DFT results

We ran r2SCAN+rVV10 on rescaled r2SCAN geometries on the V_C–Cl complex in CW₂ [P3̄1m] (minimum-energy site among the crystallographically distinct C positions) (remark: not checked against measurements; includes the vacancy's move to another kind of site) and found that its log10 of the vacancies per host atom needed to trap half of the Cl (100 °C) is -13.7, its log10 of the vacancies per host atom needed to trap half of the Cl (400 °C) is -8.0 and its log10 of the vacancies per host atom needed to trap half of the Cl (800 °C) is -5.3.

When the V_Ta–Cl complex in CTa₂ [P3̄m1] is calculated with DFT-r2SCAN (remark: not checked against measurements; the lowest interstitial has a host atom off its site, which may take a high barrier to reach; in the undisturbed crystal it would dissolve less, bind to vacancies more strongly and perhaps move faster), the log10 of the vacancies per host atom needed to trap half of the Cl (100 °C) is -80.4, the log10 of the vacancies per host atom needed to trap half of the Cl (400 °C) is -44.3 and the log10 of the vacancies per host atom needed to trap half of the Cl (800 °C) is -27.6.

We ran r2SCAN+rVV10 on rescaled r2SCAN geometries on the V_Pt–Cl complex in Al₂Pt [Fm3̄m] (remark: not checked against measurements; the lowest interstitial has a host atom off its site, which may take a high barrier to reach; in the undisturbed crystal it would dissolve less, bind to vacancies much more strongly and perhaps move faster) and found that its log10 of the vacancies per host atom needed to trap half of the Cl (100 °C) is -29.0, its log10 of the vacancies per host atom needed to trap half of the Cl (400 °C) is -16.1 and its log10 of the vacancies per host atom needed to trap half of the Cl (800 °C) is -10.2.

When the V_Si–Cl complex in Mo₃Si [Pm3̄n] is calculated with r2SCAN+rVV10 on rescaled r2SCAN geometries (remark: not checked against measurements), the log10 of the vacancies per host atom needed to trap half of the Cl (100 °C) is -87.9, the log10 of the vacancies per host atom needed to trap half of the Cl (400 °C) is -49.4 and the log10 of the vacancies per host atom needed to trap half of the Cl (800 °C) is -31.5.

We ran r2SCAN+rVV10 on rescaled r2SCAN geometries on the V_N–Cl complex in AlNTi₂ [P6₃/mmc] (remark: not checked against measurements) and found that its log10 of the vacancies per host atom needed to trap half of the Cl (100 °C) is -34.1, its log10 of the vacancies per host atom needed to trap half of the Cl (400 °C) is -19.0 and its log10 of the vacancies per host atom needed to trap half of the Cl (800 °C) is -12.0.